[rev-vdW-DF2] amorphous InGaZnO4 slab bearing 6.9 OH per square nanometer of surface, band of the antisymmetric deformation of CH3 bonded to C (2 modes per cell) at the reacting site after the step O-H* + ZnEt2 → O-ZnEt* + C2H6, A_cell = 1.2 nm² (remark: not checked against measurements; one small patch, and a learned potential made the glass; the product may have lower forms): infrared intensity (per cell, field normal to the surface) = 1.2 km/mol
[BEEF-vdW on rev-vdW-DF2 geometries] clean rutile TiO2 (110) surface, ordered monolayer of the carboxylic acid C13H26O2 (R-COOH → RCOO* + H*, R = dodecyl, H* on a surface anion), surface density 5.23 molecules per nm², 2 in each cell (remark: not checked against measurements; sensitive to the slab's thickness; not every molecule is bonded to the surface; protons moved, so the layer isn't quite the equation's product): reaction energy per molecule (from the uncoated surface and the gas, negative if favourable) = -1.70 eV